Calculated properties

With r2SCAN with HSE06 band edges + a polaron self-interaction correction, we obtain for a niobium dopant on a gallium site (Nb(Ga)) in indium gallium zinc oxide (R3m) (remark: less sure for a partly filled d or f shell; the host's gap may be too narrow) a transition level above valence band (+2/+1) of 2.81 eV and a transition level below conduction band (+2/+1) of 0.22 eV. Calculations on the reaction MoO2I2* → MoO2I* + I* on Si-terminated tetragonal MoSi2(112) with rev-vdW-DF2 (remark: this method puts whole depositions too far uphill; the surface itself rearranges) yield a reaction energy (each species adsorbed separately) of -1.03 eV. With HISS, we obtain for a single O2 molecule in an interstitial position in amorphous 2:1 In-Ga oxide (site next to a void, relaxing at q = 0 to triplet O2 with no O–metal bonds) (remark: a learned potential made the glass; not checked against measurements, and a related check on crystals missed; one site in one model) a transition level below conduction band (0/-1) of 0.56 eV. Calculations on the cleavage of the Si–O bond by H2SO4 in water for the Si(OH)2F-OSiH3 cluster model of SiO2 (explicit solvation by 3 extra waters, 1 molar etchant in preassociated form, associative channel) with LC-ωPBE-D3(BJ)/SMD//B3LYP-D4 (remark: this method missed its lab check; the change with temperature is unreliable) yield a log10 of the Eyring rate per bond in s⁻¹ (80 °C, 1 mol/L of preassociated etchant) of 0.5 and a log10 of the Eyring rate per bond in s⁻¹ (160 °C, 1 mol/L of preassociated etchant) of 0.9. Calculations on wurtzite GaN with Sc on 16.7% of the cation sites ((0001) film at +2% biaxial strain, one quasi-random Ga40Sc8N48 cell, single domain) with r2SCAN+rVV10 (remark: this method missed its lab check) yield a piezoelectric constant d33,f of a clamped film (along its normal) of 6.26 pm/V. Calculations on SiH4 on unpassivated, bare Ru(10-10) (coverage 1.09 per nm², reacted: split into SiH (on Ru) and 3 × H (on Ru), 3 Si-H bonds opened) with r2SCAN+rVV10 yield a nonlocal dispersion term of the adsorption energy of -0.37 eV. With B2GP-PLYP-D3(BJ)//ωB97X-D3(BJ), we obtain for SO2⁻ formation by electron attachment to gas-phase HSO2 with loss of a neutral hydrogen atom (remark: not checked against measurements) a thermochemical threshold energy at 0 K of -0.46 eV. With scalar-relativistic r2SCAN, we obtain for an isolated neutral Sb–Sb atom pair (lowest electronic state found, relative to the separated-atom limit) (remark: not checked against measurements) an interaction energy (1.4 Å apart) of 54.24 eV, an interaction energy (1.5 Å apart) of 35.77 eV, an interaction energy (1.6 Å apart) of 23.18 eV, an interaction energy (1.8 Å apart) of 8.402 eV, an interaction energy (2 Å apart) of 1.360 eV and an interaction energy (2.2 Å apart) of -1.701 eV. With r2SCAN+rVV10, we obtain for anatase-type TiO2 (I41/amd phase under (001) epitaxial strain to match SrVO3) (remark: not checked against measurements) a strain energy relative to the stress-free cell of 8.9 meV per formula unit, a mean in-plane stress (positive if tensile) of 3.6 GPa and an imposed biaxial strain (positive if tensile) of 1.15 %. With r2SCAN+rVV10, we obtain for the ligand transfer F* + Sn(acac)2 → acac* + SnF(acac), which hands acac to a top Zn atom (originally bonded to 4 F and 1 O) on fluorinated wurtzite ZnO(10-10), with 11.9 F per nm² (1.34 nm² cell) (remark: the saddle may be that of another motion; the surface is metastable, as it has a lower form) a zero-point correction to the activation barrier (from the adsorbed state) of -0.02 eV and a zero-point correction to the transition-state energy (relative to the separated reactants) of -0.02 eV. With RPBE//rev-vdW-DF2, we obtain for dissociation of adsorbed cyclo[CH2CH2CH2CH2CH2] into cyclo[CH2CH2CH2CH2CH]* and H* on Hf/N-terminated HfN(100) (remark: the program warned about an electronic state; the reactant is unbound in this method, so this means little) an activation barrier from the adsorbed reactant of 1.36 eV. Calculations on In_Se in free-standing monolayer InSe with dielectric-dependent range-separated hybrid r2SCAN (remark: the same atoms are lower as another defect; such values missed their lab check) yield a transition level above valence band (+1/0) of 1.25 eV, a transition level below conduction band (+1/0) of 1.92 eV and a transition level relative to the vacuum level (+1/0) of -5.69 eV. Calculations on H2S adsorbate on a distorted, bare cubic TaN(100) slab (coverage 0.65 × 10¹⁴ cm⁻², molecular state) with RPA@PBEsol//r2SCAN+rVV10 (remark: not checked against measurements; the program warned about an electronic state; the thin slab distorts; the surface is metastable, as it has a lower form; at best metastable, as a reacted form is lower in r2SCAN+rVV10) yield an adsorption energy (negative if bound) of -0.68 eV. With rev-vdW-DF2 on r2SCAN+rVV10 geometries, we obtain for one bismuth atom on an unsupported 1T-ZrS2 monolayer with two sulfur vacancies, one on each side, at the closest possible distance (remark: the same calculation in r2SCAN+rVV10 missed its lab check; may not be converged; the empty opening is metastable) a binding energy (at its deepest site, against the free atom, positive if bound) of 3.32 eV, an energy relative to the free atom (at the transition state for passing through) of -1.67 eV, an energy relative to an adatom on the pristine sheet (at its deepest site) of -2.29 eV and an energy relative to an adatom on the pristine sheet (at the transition state for passing through) of -0.64 eV. Calculations on the aqueous-phase ligand substitution step [Mn(NH2OH)(H2O)5]²⁺ + NH2OH ⇄ [Mn(NH2OH)2(H2O)4]²⁺ + H2O (ligand, in any protonation state: hydroxylamine) with r2SCAN-D4/SMD//B3LYP-D4 with 12 explicit outer waters (remark: the same calculation in ωB97M-V/SMD missed its lab check; the method's mean absolute error on like measurements is 1.9 log units) yield a log10 of the binding constant at 25 °C of 0.6. With r2SCAN+rVV10, we obtain for cation-codoped polar orthorhombic HfO2 containing In (6.25% of cation sites) and Nb (6.25% of cation sites) (fully relaxed, one Hf28In2Nb2O64 special quasirandom structure (SQS), single-domain, x_1 along the long axis and x_3 along P, with P referenced to fluorite) (remark: not checked against measurements) an elastic constant C44 of 95 GPa, an elastic constant C55 of 94 GPa and an elastic constant C66 of 135 GPa. Calculations on a Ti atom (bonded to 1 F at 1.98 Å and 5 N at 1.99 to 2.13 Å; bonded to the added F; 0.4 Å into the electrode from the electrode's outer plane) at F on O's site (1.6 Å into the monoclinic HfO2(010) from the electrode's outer plane) in a stack of TiN(001)/m-HfO2(010)/TiN(001) (+7.5 O/nm²) with PBEsol ΔSCF on r2SCAN geometries (remark: atoms' shifts narrowly missed their lab check; one small model of the interface) yield a core-level Ti 2p binding-energy shift (relative to the same atom without the defect) of -0.21 eV, an initial-state part of the Ti 2p shift (relative to the same atom without the defect) of 0.08 eV and a final-state (screening) part of the Ti 2p shift (relative to the same atom without the defect) of -0.29 eV. Calculations on an In atom (bonded to 5 O; 3.84 Å from the defect) at an O vacancy holding one H (charge +1; as H on metal; the missing O was bonded to 3 In and 1 Zn; nearest metals In at 1.9 Å, Zn at 2.0 Å, In at 2.5 Å, In at 3.1 Å and Zn at 3.5 Å) in a-InGaZnO (In:Ga:Zn = 4:2:3) with r2SCAN (remark: such values missed their lab check, which had only other elements; a learned potential made the glass) yield a quadrupole coupling C_Q of ¹¹⁵In of 267 MHz and a field-gradient asymmetry η of 0.66. With HSE06 on r2SCAN geometries, we obtain for an O atom (neighbours Zn at 1.92 Å (which has 3 O), Zn at 1.98 Å (4 O), Zn at 2.02 Å (4 O), In at 2.20 Å (6 O); 3.52 Å from the defect) at an O vacancy (charge +1; the missing O was bonded to 4 Zn; nearest metals Zn at 2.0 Å, Zn at 2.1 Å, Zn at 2.2 Å, Zn at 3.2 Å and Zn at 3.3 Å) in a-InGaZnO (In:Ga:Zn = 1:1:4) (remark: not checked against measurements; a learned potential made the glass; this form is never the stable one in HSE06) an isotropic ¹⁷O hyperfine coupling of -23.9 MHz, a principal ¹⁷O hyperfine value (smallest in size) of -18.6 MHz, a principal ¹⁷O hyperfine value (middle in size) of -18.8 MHz and a principal ¹⁷O hyperfine value (largest in size) of -34.4 MHz. Calculations on a C atom (in C3H7Cl2Si; bonded to 2 H and 2 C) of reacted Si(nPr)Cl3 (split into C3H7Cl2Si (on Ti) and Cl (on Ti)) on bare (100) face of TiN (surface coverage 0.86 nm⁻²) with r2SCAN ΔSCF on r2SCAN+rVV10 geometries (remark: not checked against measurements; other products may be lower; the hole is probably overscreened in this small cell; a charge-transfer final state, so the main line may lie higher) yield a core-level C 1s binding-energy shift (relative to C bonded to 2 H and 2 C in gaseous Si(nPr)Cl3, after adding the adsorbate-free surface's work function) of -2.56 eV and a final-state (screening) part of the C 1s shift (relative to C bonded to 2 H and 2 C in gaseous Si(nPr)Cl3, after adding the adsorbate-free surface's work function) of -1.35 eV. With optB88-vdW//rev-vdW-DF2, we obtain for an adlayer of atomic Si on Si-terminated Mo3Si(110) (1.35 nm² cell) (remark: not checked against measurements) a mean formation energy per adsorbate (17.7 per nm², against SiH4(g) and H2(g)) of 0.00 eV. With ωB97M-V without VV10//ωB97X-D3(BJ), we obtain for gaseous TiCl3(O2CH) (name: trichloro(formato)titanium) (remark: not checked against measurements) a mean static electronic polarizability of 14.3 Å³. Calculations on an O atom (bonded to 3 In; 1.54 Å from the defect) at interstitial H (charge +1; as a hydroxyl; nearest metals Zn at 2.3 Å, In at 2.6 Å, In at 2.7 Å, In at 2.8 Å and In at 2.8 Å) in non-crystalline In-Zn oxide of metal composition In:Zn = 2:1 with LAK on r2SCAN geometries (remark: such values missed their lab check; a learned potential made the glass; the sign means little, as η is near 1) yield a quadrupole coupling C_Q of ¹⁷O of -2.60 MHz. With r2SCAN, we obtain for an In atom (bonded to 6 O; 3.56 Å from the defect) at interstitial H (charge -1; as H on metal; nearest metals In at 1.8 Å, Zn at 1.8 Å, In at 3.0 Å, Zn at 3.1 Å and Zn at 3.2 Å) in a-InGaZnO (In:Ga:Zn = 2:1:2) (remark: not checked against measurements; a learned potential made the glass; usually not the lowest form at this charge; without the cell's charged background, about 0.2 eV higher per unit of positive charge; with the core hole its sign may differ) an initial-state In 1s binding-energy shift (relative to its element's mean in the defect-free film) of -0.36 eV and an initial-state In 1s binding-energy shift (relative to the same atom without the defect) of -0.19 eV. With optB88-vdW//r2SCAN+rVV10, we obtain for MoO2Cl2 adsorbed on a full inhibitor layer of (dimethylamino)trimethylsilane (bound by SiMe3(NMe2) + H* → SiC3H9* + C2H7N; 2.7 per nm²) on amorphous WO3 with an OH density of 4.1 nm⁻², as a model of native W oxide (1.46 nm² supercell) (remark: not checked against measurements; one patch of a glass that a learned potential made) a molecular adsorption energy (negative if bound) of -0.53 eV. Calculations on the reaction Ru(dmbd)(CO)3 → Ru(dmbd)(CO)2* + CO* (Ru(dmbd)(CO)3 = tricarbonyl(2,3-dimethylbutadiene)ruthenium) at a full inhibitor layer of acetylacetone (enol) (bound by Hacac → C5H7O2* + ½ H2; 2.7 per nm²), less one molecule per cell, on bare Cu(111) (1.48 nm² cell) with r2SCAN+rVV10 (remark: not checked against measurements; the inhibitors move aside, over an unknown barrier) yield a reaction energy (from the separated reactants to the adsorbed products) of -1.44 eV. Calculations on an N atom (bonded to 1 Al at 1.88 Å and 3 Ga at 1.91 to 2.03 Å; 0.8 Å into the Al0.25Ga0.75N from the interface at the N face (000-1) of Al0.25Ga0.75N) in a stack of Al0.25Ga0.75N/SiO2 heterostructure formed on the polar surfaces of Al0.25Ga0.75N with r2SCAN ΔSCF on HSE06 geometries (remark: atoms' shifts narrowly missed their lab check; one small model of the interface) yield a core-level N 1s binding-energy shift (relative to the mean line inside the Al0.25Ga0.75N) of -0.02 eV. Calculations on an F atom (bonded to 2 Al of the surface; one of 2 alike) of reacted F2 (split into 2 × F (on Al)) on bare (110) face of NiAl (surface coverage 1.08 nm⁻²) with r2SCAN on r2SCAN+rVV10 geometries (remark: other products may be lower) yield a Bader charge of F (ground state) of -0.93 e, a Bader charge of F (with the core hole, counting its charge) of -0.16 e and an adsorbate's gain of Bader electrons with the core hole (which overstates the charge transfer) of 0.25. With LAK on r2SCAN geometries, we obtain for an O atom (bonded to 3 In and 2 Zn; to 2 In and 2 Zn without the defect; 3.49 Å from the defect) at an O vacancy (charge 0; the missing O was bonded to 3 In and 2 Zn; nearest metals In at 1.5 Å, Zn at 2.2 Å, Zn at 2.3 Å, In at 2.6 Å and In at 2.6 Å) in non-crystalline In-Zn oxide of metal composition In:Zn = 1:5 (remark: such values missed their lab check; a learned potential made the glass) a quadrupole coupling C_Q of ¹⁷O of 2.45 MHz. With rev-vdW-DF2//r2SCAN+rVV10, we obtain for CF4 on a Si(100)-(2×1) slab whose dimers each hold one NH2 and one H, with all NH2 on the same side of the row (coverage 0.85 × 10¹⁴ cm⁻², molecular state) (remark: not checked against measurements) an adsorption energy (negative if bound) of -0.13 eV. Calculations on a Br atom (bonded to Zr; one of 4 alike) of gaseous zirconium tetrabromide (ZrBr4) (one molecule in free space) with RPBE ΔSCF on r2SCAN+rVV10 geometries (remark: its lab check passed, but lacked some of these elements) yield a core-level Br 3d5/2 binding energy (from the vacuum level, calibrated to one measured line) of 75.98 eV and a core-level Br 3d5/2 binding-energy shift (relative to Br bonded to H in gaseous HBr) of -1.38 eV. Calculations on the reaction SiI3* → SiI2* + I* on Si-terminated tetragonal WSi2(112) with harmonic transition-state theory on r2SCAN+rVV10//rev-vdW-DF2 (remark: the same calculation in rev-vdW-DF2 missed its lab check on barriers; a pose with a barely broken bond is lower) yield a log10 of the backward rate constant in s⁻¹ (300 °C, per site at unit coverages) of 3.5.